With r2SCAN molecular dynamics, we obtain for the recoil ejection of AlF from the surface of F-covered AlN(0001), θ = 0.75 per top Al atom (one run with AlF recoiling as a unit at an initial 13.59 eV along the outward normal, bound to the surface by 3 Al–N bonds, its Al starting 1.67 Å below the uppermost atom, 1.00 nm² supercell at 0 K) a magnetic moment within the AlF's atomic spheres (at 7.2 fs) of 0.00 μB, a magnetic moment within the AlF's atomic spheres (at 14.85 fs) of 0.00 μB, a magnetic moment within the AlF's atomic spheres (at 23.82 fs) of 0.00 μB, a magnetic moment within the AlF's atomic spheres (at 36.22 fs) of 0.00 μB, a magnetic moment within the AlF's atomic spheres (at 55.01 fs) of 0.23 μB and a magnetic moment within the AlF's atomic spheres (at 77.46 fs) of 0.01 μB.